Computed values

revPBE gives CrMnO4 in Cmmm (remark: doubtful: it includes the strain energy of another functional's geometry) an E_form of -1.58 eV per atom.

LDA gives Li2SrTa2S7 in I4/mmm (remark: doubtful: it includes the strain energy of another functional's geometry) an E_form of -1.24 eV per atom.

WC predicts that ZrTaC in P3m1 has an E_form of -0.61 eV per atom.

PET-OMAD-S (machine-learned potential) gives Mg7HgSe6Te2 in Amm2 an E_form of -0.98 eV per atom.

PET-OMat-S (machine-learned potential) gives LiAl3 in P63/mmc an E_form of -0.07 eV per atom.

PBEsol predicts that ZrSi3C2Ge2 in R3m has an E_form of 0.09 eV per atom.

PBE gives TiGeO4 in Cmmm an E_form of -2.32 eV per atom.

LAK gives W2MoSe9 in Cmmm (remark: doubtful: it includes the strain energy of another functional's geometry) an E_form of 0.24 eV per atom.

r2SCAN gives Ti3O4Te2 in P-3m1 (remark: doubtful: it includes the strain energy of another functional's geometry) an E_form of -2.12 eV per atom.

PBE gives In2AsP in P21/m an E_form of -0.12 eV per atom.

PBEsol predicts that PbSi3C4 in Cm has an E_form of 0.33 eV per atom.

PBE gives Nb4FeSi in P4/mcc an E_form of -0.30 eV per atom.

PET-MAD-S 1.6 (machine-learned potential) gives InGaSe2 in P4/ncc (remark: doubtful: it includes the strain energy of another functional's geometry) an E_form of -0.61 eV per atom.

TPSS gives GeSSe in Pc (remark: doubtful: it includes the strain energy of another functional's geometry) an E_form of -0.31 eV per atom.

PBE+U gives Cr4B6O15 in P1 an E_form of -2.64 eV per atom.

PET-OMat-S (machine-learned potential) predicts that Ga4AsSb3 in R3m has an E_form of -0.17 eV per atom.